{"formula": "Hf4Zr2Se7S5", "case": "isolated sheet", "xc": "PBEsol", "alloy formation energy referenced to the corresponding Hf2ZrS6 and Hf2ZrSe6 sheets [meV atom⁻¹]": -1.303}